| Crystal | Symmetry | Functional | Result |
|---|---|---|---|
| MgTa5O12 | C2 | hybrid DFT (HSE06) | density of states within about 0.4 eV of the Fermi energy 0.134 states/eV per atom |
| Ga2B2P3Sb | R3m | hybrid DFT (HSE06) | cell length a 3.657 Å; length of lattice vector c 36.23 Å; D_calc 4.461 g/cm³; avg. NN distance r_NN 2.116 Å; shortest center-to-vertex distance in the Ga coordination polyhedron 2.290 Å; largest Ga–ligand distance in the first coordination shell 2.344 Å |